First-principles data

## amorphous InGaZnO4, O atom (neighbours Zn at 1.93 Å (which has 5 O), Zn at 1.96 Å (4 O), Zn at 2.13 Å (4 O), In at 2.36 Å (6 O)), defect-free, quenched sample 8, 1 eV broadening, energy scale calibrated to ZnO's measured peak
r2SCAN with half a core hole results
remark: not checked against measurements; a learned potential made the glass
peak cross-section of the O K-edge absorption (1st of 3 peaks): 1.22 Mb
peak cross-section of the O K-edge absorption (2nd of 3 peaks): 0.81 Mb
peak cross-section of the O K-edge absorption (3rd of 3 peaks): 0.67 Mb